Crystal & System & Theory & Result \\
\hline
wurtzite AlN alloyed with Zn and Hf at 8.33% and 8.33% of the cation sites, respectively & (0001) thin film under 0% biaxial strain, one quasirandom Al40Zn4Hf4N48 supercell & r2SCAN+rVV10 & volumetric mass density 4.353 g/cm^3; effective polar phonon frequency normal to the c axis 636 cm-1; effective polar phonon frequency for E ∥ c 534 cm-1 \\
P21/c ZrO2 co-doped with 3.12% Nb on the cation sublattice and 1.56% N on the anion sublattice & fully relaxed, single Zr31NbO63N SQS & r2SCAN+rVV10 & volumetric mass density 5.850 g/cm^3; effective polar optical phonon frequency 349 cm-1 \\